Ag2BaAs2 (space group I4/mmm), P = 1 GPa
functional: LDA
density of states within about 0.2 eV of the Fermi level: 0.390 states/eV per atom

Y3ScGeBiTe2 (space group Pm)
functional: r2SCAN
lattice constant a: 7.457 Å
lattice constant b: 4.286 Å
lattice constant c: 7.457 Å
density: 6.246 g/cm³
mean distance to the nearest neighbour: 2.933 Å
β of the conventional cell: 108.8 °

magnesium aluminium oxide (MgAl2O4) (space group Cmce)
functional: r2SCAN
mean electron mass: 0.38 m_e

RhCoNi2Ag2 (space group Cm)
functional: HSE06
remark: doubtful: it includes the strain energy of another functional's geometry
energy of formation: 0.08 eV/atom

RuSmGe (space group P4/nmm)
functional: PBEsol
density: 8.801 g/cm³
mean distance to the nearest neighbour: 2.666 Å
lattice constant a: 4.270 Å
lattice constant c: 6.709 Å
mean distance from the Ru site to its 4 nearest neighbours: 2.484 Å

PbSrSCl2 (space group P2/m)
functional: rVV10
hole mass (harmonic mean over directions): 1.504 m_e
shear modulus (Hill average): 12.39 GPa
Young's modulus (Hill average): 32.00 GPa
Poisson's ratio (Hill average): 0.291

ordered FeS0.25Te0.75 (space group P4mm)
functional: rev-vdW-DF2
volume: 20.1 Å³/atom

C2H3AuClN (space group P21/m), at 1.5 GPa
functional: HSE06+D3(BJ)
remark: without LO-TO splitting
top optical phonon: 3158 cm-1

Mo2Ba3O9 (space group R-3m)
functional: vdW-DF-cx
remark: doubtful
hole mass (harmonic mean over directions): 2.223 m_e

Bi2GaSr (space group P4/mmm)
functional: PET-OMAD-S (machine-learned potential)
energy of formation: -0.45 eV/atom

Co2Rh3V3 (space group Immm)
functional: PBEsol
volume: 12.4 Å³/atom

AlPb3La12 (space group P4/mmm)
functional: r²SCAN+SOC
theoretical band gap: 0.00 eV